formula; space group; case; method; remark; result
KCr₂HfO₈; C2/m, monoclinic; -; r²SCAN+U; -; "unsigned on-site spin magnetic moment (Cr, w/ SOC) 0.43 Bohr magnetons; total spin magnetization with SOC 1.00 μB per formula unit"
C₂H₉BKN; P2₁/c, monoclinic; -; r²SCAN+rVV10 shifted to the HSE06 gap; -; "direct-transition absorption onset at α = 1 × 10⁴ cm⁻¹ 5.23 eV; calculated E_onset − Eg 0.21 eV; direct-transition absorption onset at α = 10 × 10⁴ cm⁻¹ 5.77 eV; direct absorption coefficient at 589 nm 0.00 per μm; ideal solar conversion efficiency of a 0.5 micron thick PV cell without phonon-assisted absorption 0.0 %"
AgCuSO₄; I4̄, tetragonal; -; HSE06 hybrid DFT; -; "calculated Eg^dir 2.59 eV; calculated fundamental gap including spin–orbit effects 2.12 eV"
KOsBr₆; C2/c, monoclinic; -; r²SCAN+rVV10; -; formation enthalpy -0.7 eV/atom
Ag₃AuSe₂; R32, rhombohedral; -; r2SCAN meta-GGA; -; K0 61 GPa
Ti₃VAl₂C₂; P3m1, trigonal; -; r2SCAN meta-GGA; -; mean atomic volume 13 Å³ per atom
LaInSnBi; Pmmm, orthorhombic; Sn-119 Moessbauer spectrometry; r²SCAN+rVV10; -; "Sn isomer shift relative to CaSnO₃ or SnO₂ 2.50 mm/s; nuclear quadrupole splitting of Sn -1.71 mm/s; Vzz(Sn) 20.0 ×10²¹ V/m²; electric field gradient asymmetry η at the tin nucleus 0.42"
TmB₂C₂; P4/mbm, tetragonal; -; r2SCAN meta-GGA; -; "reflectivity for light of wavelength 450 nm 21 %; reflectivity for light of wavelength 550 nm 27 %; reflectivity for light of wavelength 633 nm 47 %; reflectivity for light of wavelength 650 nm 47 %"
KTlPuCl₆; Cc, monoclinic; -; r²SCAN+U; -; saturation magnetization 0.17 T
CaMgPtIn; Amm2; -; r2SCAN meta-GGA; metallic, and in good metals electrons carry most of the heat; "bulk modulus divided by modulus of rigidity 2.10; vl 3.88 km s⁻¹; transverse sound velocity 2.10 km s⁻¹; Debye velocity 2.34 km s⁻¹; TD 247 K; lower limit of lattice thermal conductivity 0.56 W m-1 K-1"
CsCuAsO₄; C2/m, monoclinic; -; r²SCAN+U; -; "avg. Bader charge (Cs) 0.90 e; avg. Bader charge (Cu) 1.22 e; avg. Bader charge (As) 2.78 e; avg. Bader charge (O) -1.22 e"
SrPt₂SnGe; P4/nmm, tetragonal; -; r2SCAN meta-GGA; -; theoretical density 10.5 g/cm^3
Zr₂PdPtCu₂Al₂; P4̄m2, tetragonal; -; r2SCAN meta-GGA; -; "avg. Bader charge (Zr) 1.64 e; avg. Bader charge (Pd) -1.84 e; avg. Bader charge (Pt) -2.46 e; avg. Bader charge (Cu) -0.70 e; avg. Bader charge (Al) 1.21 e"
V₁₂MoSi₃; Pmmm, orthorhombic; -; r2SCAN meta-GGA; -; "V 3d orbital occupancy per atom 4.0; V 3d-band center vs. EF (occupied states) -1.60 eV; Mo 4d orbital occupancy per atom 5.5; Mo 4d-band center vs. EF (occupied states) -2.41 eV; Si 3p orbital occupancy per atom 3.2; Si 3p-band center vs. EF (occupied states) -3.61 eV"
LaAg₂F₆; C2/m, monoclinic; -; r2SCAN meta-GGA; -; m(Ag) 0.32 Bohr magnetons
Na3Ca2PaO6; C2/m; -; r2SCAN meta-GGA; -; "hole effective mass along [101] 3.3 m_0; hole effective mass along the b axis 3.5 m_0; hole effective mass along [101̄] 7.0 m_0"